Calculated properties

At the HSE06 on r2SCAN+rVV10 geometries level, 6-layer WS2 stacked AbA BcB CaC BcB CaC BcB from bottom to top (bottom-up stacking notation, uppercase anions) (remark: not checked against measurements) shows a layer 5 contribution to the CBM (layers counted from the bottom) of 0.00 % and a layer 6 contribution to the CBM (layers counted from the bottom) of 0.00 %.